Calculations on a surface Zr atom (bonded to 6 O, and to I of the adsorbate; 1.7 Å below the adsorbate-free surface's top heavy atom) beside reacted HI (split into I (on Zr) and H (on O)) on hydroxylated monoclinic ZrO2(-111), with 4.5 bridging OH per nm² (coverage 0.75 per nm²) with PBEsol ΔSCF on r2SCAN+rVV10 geometries (remark: its lab check passed, but had no case like this; its calibration, in a metal, may not carry over; other products may be lower; less sure for a transition metal in a compound) yield an E_B(Zr 3d5/2) (adsorbate-free surface E_vac = 0, calibrated to one experimental line) of 185.82 eV.